Calculated properties

Formula  Space group  Case  Theory  Result
Co1 Fe1 P2 Pd2  P-4m2  As-for-P substitution (As_P), 1/8 substitution  HSE06  density of states within about 0.4 eV of the Fermi level 0.345 states/eV per atom
(010)-oriented Al2 Mg1 Pd1 Pt2 Zr3 surface  Amm2  d_slab = 18.6 Å  HSE06  work function 3.86 eV
ordered In1.5Al2.5N3P  P3m1  neutral antisite Al on the In sublattice (Al_In) (site 2 of 3), 64 atoms per supercell, pure elements as reference  PBEsol  formation energy -2.76 eV
Al2 Ga3 N6 Sc1  P-4m2  neutral antisite Ga on the Al sublattice (Ga_Al), supercell of 48 atoms  HSE06  calculated widest gap near the Fermi level 3.597 eV; calculated gap between filled and empty levels 3.597 eV